First-principles data

With r2SCAN, we obtain for diffusion of the interstitial O along the Σ3 (111)[1-10] symmetric tilt grain boundary in CsCl-type NiAl (remark: not checked against measurements) a ΔE_seg (reference: same defect in bulk NiAl, negative = segregation favored) of -1.41 eV.